According to PBEsol against the same mixture, K2Ni12As7 (P-6) (compare: mixture) has a ΔE vs. competing-phase mixture (PBEsol) of 65 meV/atom.
At the PBEsol against the same mixture relaxed again level, AlB2-type TaB2 (P6/mmm) (compare: mixture) shows a ΔE vs. competing-phase mixture (PBEsol) of 33 meV/atom.
At the PBEsol against the same mixture relaxed again level, HfScGe4 (Amm2) (compare: mixture) shows a ΔE vs. competing-phase mixture (PBEsol) of -42 meV/atom.
At the PBEsol against the same mixture relaxed again level, Ga2Hf5N3 (R-3m) (compare: mixture) shows a ΔE vs. competing-phase mixture (PBEsol) of 18 meV/atom.